When gaseous Zn(NEt2)2 is calculated with PBE0-D3(BJ), the interatomic distance between the central zinc atom and the nitrogen atom of the ligand is 1.801 angstrom, the intrinsic atomic orbital charge on the central Zn is 1.34 e and the Bader partial charge on the Zn centre is 1.07 e.
We ran r2SCAN meta-GGA on a Zn atom (bonded to 4 O; 3.88 Å from the defect) at interstitial H (charge -1; as a hydroxyl; nearest metals Zn at 2.5 Å, In at 2.7 Å, Ga at 2.8 Å, In at 2.8 Å and In at 3.0 Å) in amorphous 1:3:2 indium-gallium-zinc oxide (remark: not checked against measurements; a learned potential made the glass; metals trap two of the electrons, and in HSE06 such forms are almost never as stable as charge +1; includes a lasting rearrangement of the glass; without the cell's charged background, about 0.2 eV higher per unit of positive charge; with the core hole its sign may differ) and found that its initial-state ΔBE(Zn 1s) vs. the Zn mean in the defect-free film is 0.47 eV and its initial-state Zn 1s core-level binding energy shift relative to the same atom in the defect-free structure is -0.04 eV.
We ran r2SCAN meta-GGA on wurtzite AlN with Mg on 8.33% of the cation sites and O on 8.33% of the anion sites (stress-free, one quasi-random Al44Mg4N44O4 cell, single domain) (remark: the same calculation in r2SCAN+rVV10 missed its lab check) and found that its piezoelectric modulus d33 is 5.9 pm/V, its piezoelectric modulus d31 is -2.4 pm/V, its piezoelectric modulus d15 is -2.7 pm/V and its effective d33,f of a film clamped by its substrate, along c is 4.45 pm/V.
When the gas-phase ion-pair formation e⁻ + IrI(CO) → Ir(CO)⁺ + I⁻ + e⁻ is calculated with r2SCAN-D4//ωB97X-D3(BJ) (remark: not checked against measurements; a ground state's spin is unsure), the 0 K thermochemical limit for the reaction is 8.17 eV.
When (Ga, Lu)-codoped w-AlN with Ga on 16.7% and Lu on 16.7% of cation sites (stress-free, one quasi-random Al32Ga8Lu8N48 cell) is calculated with DFT (PBEsol) (remark: the same calculation in r2SCAN+rVV10 missed its lab check), the thickness-mode electromechanical coupling coefficient kt² is 9.8 %.
We ran rev-vdW-DF2 on adsorbed Ti(C2H5)F3 on Al-terminated Al3Ti(110) and found that its q_ads (Bader) is -1.95 e, its Δφ on adsorption at 1.4 nm² per adsorbate is -0.09 eV and its upper end of the adsorbate's harmonic vibrational spectrum is 3002 1/cm.
We ran PBEsol on HSE06 geometries on N at an interstitial site in IGZO in P2/m, No. 10 (Ga and Zn ordered in rows, charge +1, spin 1, about Cs symmetry, nucleus: In with 5 O at 2.09 to 2.26 Å and 1 N at 2.26 Å, 2.26 Å from the atom with the most spin, mean of 2 alike) (remark: this charge is never the stable one) and found that its C_Q(¹¹⁵In) is 172 MHz and its spin density integrated over the atom's Voronoi cell is 0.035 electrons.
When Ir_4 on O-terminated TiN(111), O filling every site of the next N layer (lowest form found, unreacted with the surface) is calculated with RPBE (remark: the same calculation in r2SCAN+rVV10 missed its lab check; a cluster changed between flat and heaped in this method; an idealized termination; the flat form isn't level), the formation energy per metal atom (reference: bulk metal) is 2.91 eV and the per-atom atomization energy of the supported cluster, to free atoms and the bare surface is 3.62 eV.
We ran rev-vdW-DF2 on the reaction AlH3(N(CH3)3)* → AlH3* + N(CH3)3* on Al/Ni-terminated NiAl(110) precovered with 2.4 acac per nm² (1.64 nm² cell, acac: acetylacetonate) and found that its Al-N bond length in the transition state (breaking bond) is 2.74 angstrom, its imaginary frequency of the transition state (magnitude, rigid slab) is 77 1/cm, its transition-state net Bader charge of the adsorbate is 0.55 e and its ZPE correction to the forward barrier is -0.09 eV.
We ran r2SCAN ΔSCF on r2SCAN+rVV10 geometries on a surface Si atom (bonded to H and 2 Si, and to O of the adsorbate; 1.6 Å below the adsorbate-free surface's top heavy atom) beside reacted H2O2 (split into H2O (with no bond to the surface) and O (on Si)) on NH2- and H-passivated Si(100)-2×1 (one of each per dimer, NH2 lining one side of the row and H the other) (coverage 0.85 per nm²) (remark: other products may be lower) and found that its binding energy E_b of the silicon 2p3/2 level with respect to the vacuum level of the surface without adsorbates (calibrated to one measured line) is 104.57 eV, its E_B(Si 2p3/2) − E_B(substrate Si 2p3/2) is 1.32 eV, its initial-state Si 2p3/2 chemical shift referenced to the substrate signal is 0.66 eV and its Si 2p3/2 XPS shift due to final-state effects, measured from the substrate's own peak is 0.66 eV.
When the gas-phase dissociative electron attachment e⁻ + GaCpMe → GaCp + CH3⁻ is calculated with PBE0-D3(BJ)//ωB97X-D3(BJ) (remark: not checked against measurements), the 0 K thermochemical limit for the reaction is 0.39 eV.
When gaseous SnMe3(SiH3) (name: trimethyl(silyl)tin) is calculated with ωB97M-V//ωB97X-D3(BJ), the proportion of Si 3p character in the vertically ionised molecular orbital is 38 %, the proportion of Sn 5p character in the vertically ionised molecular orbital is 25 %, the proportion of C 2p character in the vertically ionised molecular orbital is 17 %, the proportion of H 1s character in the vertically ionised molecular orbital is 13 %, the fraction of the orbital vacated by vertical ionization not spanned by the occupied free-atom shells is 4 % and the RMS radius of the orbital vacated by vertical ionization is 2.1 angstrom.
When a C atom (bonded to H, N and C; one of 2 alike) of intact adsorbed pyridine on amorphous HfO2 with 6.7 F per nm² (coverage 0.84 per nm²) is calculated with HSE06 ΔSCF on r2SCAN+rVV10 geometries (remark: its lab check passed, but had no case like this; one small patch, and a learned potential made the glass; the surface is metastable, as it has a lower form), the binding energy E_b of the carbon 1s level with respect to the vacuum level of the surface without adsorbates (calibrated to one measured line) is 291.71 eV.
We ran r2SCAN meta-GGA on an additional tantalum atom in the amorphous W4N matrix (relaxed from the largest voids, mean over sites) (remark: this method missed its lab check; a learned potential made the glass; single hops understate the barrier to diffusion) and found that its single-hop diffusion barrier, easiest hop is 2.82 eV and its saddle-point energy of the lowest-barrier hop relative to bulk Ta is 3.13 eV.
When the reaction step RhCl(PF3)2* + Al(N(CH3)2)3* → Rh(PF3)2* + Al(N(CH3)2)3Cl* on RhAl(110) with both Al and Rh in the terminating layer is calculated with harmonic transition-state theory on RPBE//rev-vdW-DF2 (remark: the saddle is only one stage's, and another may be higher; a much lower path may exist; DFT didn't follow the whole path), the log10 of the forward reaction rate per site in s⁻¹ at unit coverages and 200 °C is -17.6, the log10 of the forward reaction rate per site in s⁻¹ at unit coverages and 300 °C is -12.5, the log10 of the forward reaction rate per site in s⁻¹ at unit coverages and 400 °C is -8.9 and the log10(k_rev/s⁻¹) at 300 °C, per site at unit coverages is -12.0.
When the aqueous cleavage of the B-O bond of [B(OH)F2-OSiH3]⁻ (a cluster model of borosilicate glass) by water (3 further explicit waters, in pure water, an alternative to the lowest path found, dissociative path) is calculated with LC-ωPBE-D3(BJ)/SMD//B3LYP-D4 (remark: this method missed its lab check; rough, as a constrained structure stands in for a saddle), the activation free energy at 25 °C (largest rise from the reactants or any earlier minimum) is 114.4 kJ mol⁻¹.
When the 18 non-hydroxyl O atoms (those within 4 Å of the defect) at an O vacancy holding two H (charge +2; as one H on metal and a hydroxyl; the missing O was bonded to 3 In and 1 Zn; nearest metals Zn at 1.9 Å, In at 2.0 Å, In at 2.3 Å, In at 2.9 Å and Zn at 3.7 Å) in amorphous 1:1:2 indium-gallium-zinc oxide is calculated with r2SCAN meta-GGA (remark: not checked against measurements; a learned potential made the glass; without the cell's charged background, about 0.2 eV higher per unit of positive charge), the mean initial-state chemical shift in O 1s binding energy with respect to the same sites in the defect-free host is 0.19 eV.
When the CH2C(CH)O* fragmentation step giving CH2CO* + CH* on an Ir(111) slab is calculated with harmonic transition-state theory on rev-vdW-DF2 (remark: this method missed its lab check on barriers), the log10 of the forward rate constant in s⁻¹ at 200 °C is 8.9, the log10 of the forward rate constant in s⁻¹ at 300 °C is 9.6, the log10 of the forward rate constant in s⁻¹ at 400 °C is 10.1 and the log10(k_rev/s⁻¹) at 300 °C, per site at unit coverages is 3.1.
When O at an interstitial site in β-silicon nitride in P63/m, No. 176 (in the lowest form on its migration path) is calculated with HSE06 hybrid DFT (remark: not checked against measurements), the relaxation volume in charge state 0 is 2.6 Å^3.
We ran HSE06 on r2SCAN+rVV10 geometries on a polar o-phase (Pca21) ZrO2 (100) film with 6 layers of metal ions and vacuum on both sides (polar axis c, at -1.5% biaxial strain, bare) (remark: not checked against measurements) and found that its surface energy γ (mean of both faces, relative to the equally strained crystal) is 1.4 J/m², its energy relative to the unstrained bulk monoclinic (P21/c) phase is 442.2 meV per cation, its E_bulk(parent crystal, same strain) − E_bulk(monoclinic P21/c, unstrained) is 81.8 meV per cation and its magnitude of the vacuum-level step across the film is 0.00 eV.
We ran ωB97M-V//ωB97X-D3(BJ) on the gas-phase dissociation Zr(NMe2)2(OH)2⁻ → Zr(NMe2)2(OH)⁻ + OH (remark: not checked against measurements; the ion is at best metastable) and found that its dissociation energy D_0 is 4.81 eV.
When Ni substituting for Ga in hexagonal gallium nitride (charge -1, spin 1, about C1 symmetry, nucleus: N with 3 Ga at 1.90 to 1.92 Å and 1 Ni at 2.01 Å, 2.01 Å from the atom with the most spin, the higher in isotropic coupling's size of 2 such) is calculated with HSE06 hybrid DFT, the N_p↑ − N_p↓ in the atom's PAW sphere is 0.039 electrons.
When a Br atom (bonded to 3 Co of the surface) of reacted HBr (split into Br (on Co) and H (on Co)) on bare Co(0001) (coverage 1.19 per nm²) is calculated with r2SCAN+rVV10 (remark: other products may be lower), the Br–Co bond length to the surface is 2.47 angstrom and the height above the topmost non-hydrogen atom of the adsorbate-free surface is 2.0 angstrom.
We ran CCSD(T)//ωB97X-D3(BJ) on SbCl3(PH3) → SbCl2(PH3) + Cl (gas phase) (remark: not checked against measurements) and found that its BDE at 0 K is 3.36 eV.